DFT results

With revTPSS, we obtain for MnP-type IrSi (Pnma) a density of electronic states g(E) within roughly 0.4 eV on either side of the Fermi level of 0.351 states/eV per atom. Calculations on SiGe5N8 (Pm) (+1.5% (010) biaxial strain) with r2SCAN yield a first-shell Si bond distance (max.) of 1.784 Å and a (010) out-of-plane strain of -0.621 %. With PBE, we obtain for SnGe (F-43m) (remark: without LO-TO splitting) a top zone-centre optical mode of 219 1/cm. Calculations on InGa5P6 (R3) with SevenNet-0 (machine-learned potential) yield a volume per atom of 22 A^3/atom.